Simulation summary

Compound, Case, Functional, Remark, Result
third transition state in the aqueous oxidation of the Si-H bond of SiF3-H by H2O2 with NH3, "3 further explicit waters, etchant at 1 mol/L, its parts already together, multistep oxidation; at this point: H-O forms, Si-H breaks, O-O breaks and H transfer", ωB97M-V/SMD//B3LYP-D4, "probably too high, as this functional overestimates saddles with a long O-O bond", Wiberg bond order between the central Si and the leaving H 0.49; IAO partial charge of the central Si 1.81 e; IAO atomic charge on the departing H atom -0.16 e
the intermediate in the aqueous cleavage of the Si-H bond of SiH2(SiH3)-H (a cluster model of silicon) by NH2O⁻, "3 further explicit waters, etchant at 1 mol/L, associative path; at this point: adduct", ωB97M-V/SMD//B3LYP-D4, -, Wiberg bond order between the central Si and the leaving H 0.78; IAO partial charge of the central Si 0.51 e; IAO atomic charge on the departing H atom -0.28 e; Wiberg bond index of the newly formed Si–O bond 0.33
second transition state in the aqueous cleavage of the Si-H bond of Si(SiH3)2(OH)-H (a cluster model of silicon) by water (helped by H3PO4), "3 further explicit waters, etchant at 1 mol/L, associative path; at this point: H transfer", ωB97M-V/SMD//B3LYP-D4, -, Wiberg bond order between the central Si and the leaving H 0.74; IAO partial charge of the central Si 0.80 e; IAO atomic charge on the departing H atom -0.29 e
second transition state in the aqueous oxidation of the Si-H bond of Si(SiH3)(SnH3)(OH)-H (a cluster model of SiGeSn) by peracetic acid, "3 further explicit waters, etchant at 1 mol/L, multistep oxidation; at this point: 2 H transfers", ωB97M-V/SMD//B3LYP-D4, -, Wiberg bond order between the central Si and the leaving H 0.87; IAO partial charge of the central Si 0.67 e; IAO atomic charge on the departing H atom -0.17 e
the intermediate in the aqueous cleavage of the Si-H bond of SiH2(SiH3)-H (a cluster model of silicon) by water (helped by NH3), "3 further explicit waters, etchant at 1 mol/L, associative path; at this point: adduct", ωB97M-V/SMD//B3LYP-D4, -, Wiberg bond order between the central Si and the leaving H 0.91; IAO partial charge of the central Si 0.53 e; IAO atomic charge on the departing H atom -0.19 e; Wiberg bond index of the newly formed Si–O bond 0.33
intermediate in the aqueous cleavage of the Si-H bond of Si(SiH3)3-H (a cluster model of silicon) by water, "4 further explicit waters, in pure water, associative path; at this point: adduct", ωB97M-V/SMD//B3LYP-D4, -, Wiberg bond order between the central Si and the leaving H 0.88; IAO partial charge of the central Si 0.38 e; IAO atomic charge on the departing H atom -0.16 e; Wiberg bond index of the newly formed Si–O bond 0.37
transition state in the aqueous cleavage of the Si-H bond of Si(GeH3)3-H (a cluster model of SiGe) by water (helped by H3PO4), "3 further explicit waters, etchant at 1 mol/L, direct path with no adduct; at this point: Si-O forms, Si-H breaks and 4 H transfers", ωB97M-V/SMD//B3LYP-D4, -, Wiberg bond order between the central Si and the leaving H 0.40; IAO partial charge of the central Si 0.35 e; IAO atomic charge on the departing H atom -0.22 e; Si-O WBO (bond being formed) 0.33